With HSE06-D3(BJ)//r2SCAN+rVV10, we obtain for the etch step (*NH)Si(CH3)3 + HF(g) + H2O(g) → *NH2 + H2O(g) + SiF(CH3)3(g) (HF breaking the last Si-N back bond, with H2O as the proton's relay) on SiO2(101) surface in the α-cristobalite phase with a silanol number of 4.9 OH/nm² (single silanols) (1.63 nm² surface cell) (remark: r2SCAN+rVV10 missed its lab check on barriers; a better way to the gas may need less) an overall barrier (largest rise from any state to a later one, desorption included) of 1.21 eV. With LC-ωPBE-D3(BJ)/SMD//B3LYP-D4, we obtain for the aqueous cleavage of the Si-O bond of Si(OH)3-OTi(OH)3 (a cluster model of a silicate of Ti) by HF with H3O⁺ (3 further explicit waters, etchant at 1 mol/L, its parts already together, associative path) (remark: this method missed its lab check; the metal has fewer neighbors than in many solids, so may react far more easily than its film; the metal may hold too few waters; forms with a further bridge, which can be much lower, were left out) a Gibbs energy barrier at 25 °C (largest rise from the reactants or any minimum reached first) of 33.8 kJ/mol and a log10 of the Eyring rate per bond in s⁻¹ (25 °C, 1 mol/L of preassociated etchant) of 6.9. With LC-ωPBE-D3(BJ)/SMD//B3LYP-D4 with no outer waters, we obtain for the aqueous conversion of [Ga(C6H19N4)(OH)(H2O)2]³⁺ (octahedral, singlet, ligand bound by 3 amine N, protonated at amine N) to [Ga(C6H18N4)(H2O)2]³⁺ (octahedral, singlet, ligand bound by 4 amine N) (balanced by liquid water; ligand, in any protonation state: triethylenetetramine) (remark: not checked against measurements) a standard Gibbs energy change at 25 °C of -5.2 kJ/mol. With RPBE//rev-vdW-DF2, we obtain for the reaction Rh(C2H4)2(acac)* → Rh(CH3C(O)CHC(CH2)O)(C2H4)2* + H* on Rh(111) precovered with 5.1 C2H5 per nm² (1.57 nm² cell, acac: acetylacetonate) (remark: the barrier may be too high, as the path starts above the reactants' lowest state) an energy of the transition state relative to the gas-phase reactant of 2.84 eV.